transition-state theory on optB88-vdW//r2SCAN+rVV10 predicts that the reaction LaCp3 → C15H14La* + H* (by C-H scission, on the surface's metal atoms; LaCp3 = tris(cyclopentadienyl)lanthanum) at a full inhibitor layer of aniline (bound by aniline → C6H6N* + ½ H2; 4.5 per nm²), less one molecule per cell, on pristine TiN(100) (supercell area 1.78 nm², p_gas = 10 Pa) (remark: not checked against measurements; other bonds change too; with estimated vibrations) has a log10 of the reverse rate constant in s⁻¹ (250 °C) of 12.7.

transition-state theory on optB88-vdW//r2SCAN+rVV10 predicts that the reaction MoCl5 → MoCl5* (between the inhibitors) at a full inhibitor layer of aniline (bound by aniline → C6H6N* + ½ H2; 3.7 per nm²) on bare Cu(110) surface (supercell area 1.08 nm², p_gas = 10 Pa) (remark: not checked against measurements; each molecule is taken to wait as the bound ion; from a constrained structure, not a true saddle; the top may be a constrained point on the way into the layer; with estimated vibrations) has a log10 of the reverse rate constant in s⁻¹ (400 °C) of 11.6.